Calculated properties

rhombohedral CaScSeS in No. 160
functional: HSE12s
lowest optical-branch frequency at the BZ center (negative for an imaginary mode): 175.4 cm⁻¹

hexagonal Hf$_{4}$InGaO$_{2}$ in No. 187
functional: DFT-HSE06
lowest optical-branch frequency at the BZ center (negative for an imaginary mode): 53.24 cm⁻¹

orthorhombic sodium aluminium hydride in No. 63, using the NaGaH$_{4}$ cell parameters
functional: GAM
lowest optical-branch frequency at the BZ center (negative for an imaginary mode): 53.15 cm⁻¹
direction-averaged optical dielectric constant: 2.591
zero-frequency electronic refractive index (directional average): 1.610

cubic Nb$_{4}$Rh$_{4}$Bi$_{3}$Sb in No. 215
functional: DFT-PBEsol
lowest optical-branch frequency at the BZ center (negative for an imaginary mode): 46.57 cm⁻¹

trigonal RbNaHgF$_{6}$ in No. 149, using the CsNaHgF$_{6}$ cell parameters
functional: DFT-r2SCAN
lowest optical-branch frequency at the BZ center (negative for an imaginary mode): -123.6 cm⁻¹

orthorhombic PbGeSiN$_{4}$ in No. 74
functional: DFT-PBEsol
lowest optical-branch frequency at the BZ center (negative for an imaginary mode): 40.90 cm⁻¹
average lattice thermal conductivity of the isotopically pure crystal at 300 K: 6.823 W/m-K

monoclinic PbNbP$_{2}$O$_{8}$ in No. 12
functional: DFT-HSE06
lowest optical-branch frequency at the BZ center (negative for an imaginary mode): -26.98 cm⁻¹

triclinic NS$_{2}$O in No. 2, pressure: 8 GPa
functional: HSE06+D3(BJ)
lowest optical-branch frequency at the BZ center (negative for an imaginary mode): 49.31 cm⁻¹

monoclinic La$_{2}$Sr$_{2}$S$_{3}$OCl$_{2}$ in No. 6
functional: DFT-r2SCAN
lowest optical-branch frequency at the BZ center (negative for an imaginary mode): 42.53 cm⁻¹
direction-averaged optical dielectric constant: 3.016
zero-frequency electronic refractive index (directional average): 1.737

tetragonal La$_{5}$Ag in No. 123, +3% biaxial (110) strain at constant perpendicular cell length
functional: DFT-r2SCAN
lowest optical-branch frequency at the BZ center (negative for an imaginary mode): 36.42 cm⁻¹

SSeSn₄Te₂ in Pm, constrained to the Ge₄SSeTe₂ lattice
functional: r²SCAN+rVV10
lowest optical-branch frequency at the BZ center (negative for an imaginary mode): 37.27 cm⁻¹

orthorhombic SiH$_{3}$I in No. 31, pressure: 4.5 GPa
functional: r²SCAN+D3(BJ)
lowest optical-branch frequency at the BZ center (negative for an imaginary mode): 62.38 cm⁻¹

orthorhombic Rh$_{5}$Pt in No. 65
functional: DFT-r2SCAN
lowest optical-branch frequency at the BZ center (negative for an imaginary mode): 132.6 cm⁻¹

trigonal WTiSi$_{3}$C$_{5}$ in No. 156
functional: HISS
remark: doubtful: the cell's symmetry or starting geometry may have kept it from a lower structure
lowest optical-branch frequency at the BZ center (negative for an imaginary mode): -150.1 cm⁻¹

tetragonal Ca$_{2}$CuZnO$_{4}$ in No. 123
functional: DFT-r2SCAN
lowest optical-branch frequency at the BZ center (negative for an imaginary mode): -104.8 cm⁻¹

rhombohedral Ga$_{2}$AlBP$_{4}$ in No. 160, using the Ga$_{2}$AlBAs$_{4}$ cell parameters
functional: DFT-PBEsol
lowest optical-branch frequency at the BZ center (negative for an imaginary mode): 69.80 cm⁻¹